r2SCAN+SOC predicts that Br2 Cl4 Fr2 Li1 Sc1 in I4/mmm, tetragonal has a reciprocal of the direction-averaged inverse hole effective mass of 1.380 m₀.

r2SCAN meta-GGA predicts that Ge1 O8 Ti1 Zr2 in I-4, tetragonal has a volume of 11 Å³/atom.

HSE06+BSE predicts that Ga1 Nb1 O6 Pb2 in I4/m, tetragonal has a n at 589 nm including e–h interaction of 2.732.

r2SCAN meta-GGA gives Ga2 In2 P1 Sb3 in P3m1, trigonal a volume of 30 Å³/atom.